Computed values

crystal & system & functional & remark & off-centre displacement of the Cd atom at charge 0 [Å] \\
\hline
α-trisilicon tetranitride & silicon-site cadmium (CdSi), 6c site, 4-fold coordinated by nitrogen, average site–N distance 1.73 Å & HSE & this charge state isn't settled & 0.11 \\